According to DFT (r2SCAN), MnFeGa2 intermetallic (Pmmm, No. 47) has a compression modulus of 121 GPa.
Experimentally, B2O3 (amorphous) has a bulk modulus of 12.1 GPa (293 K). At the DFT (r2SCAN) level, alpha-B2O3 (P3121, No. 152) shows a compression modulus of 51 GPa.